Formula, Symmetry, System, Method, Result
V3WIr4, Imm2, -, BEEF-vdW, ΔH_f -0.4 eV atom⁻¹
NiAgCu2, R3m, "(11-20) surface, 3.9 Å film", HISS, magnetic moment 0.2 μB/atom
AgFeZr2F11, C2/m, -, MN15, theoretical occupied-unoccupied gap 6.018 eV; highest spin moment of any atom 3.761 Bohr magnetons
Nb6RuIn, Pm-3, -, LAK, mean density of states in a window of roughly ±0.4 eV centred on E_F 0.683 states/eV per atom